Computed values

Calculations on CoCu2 [P2/m] with HSEsol yield a theoretical band-gap energy of 0.0 eV.